Computed values

Crystal; Case; Functional; Remark; Molar reaction enthalpy Δ_rH at T = 298 K [kJ/mol]; ΔG of reaction at 100 °C and 1 bar [kJ/mol]; ΔG of reaction at 200 °C and 1 bar [kJ/mol]; ΔG of reaction at 300 °C and 1 bar [kJ/mol]; ΔG of reaction at 400 °C and 1 bar [kJ/mol]
the gas-phase reaction SiCl(CH3)3 + Si(NH2)4 → Si(CH3)3(NH2) + SiCl(NH2)3; "second reactant: a molecular model of an amino group; surface modeled: silicon nitride"; ωB97M-V//ωB97X-D3(BJ); not checked against measurements; 15.1; 2.6; -0.6; -3.9; -7.3